formula, symmetry, method, "near-Fermi-level density of states (DOS, window half-width ≈ 0.4 eV) [states/eV per atom]"
AgCu₂Zn₃, "P4/mmm, no. 123", MN15-L, 0.218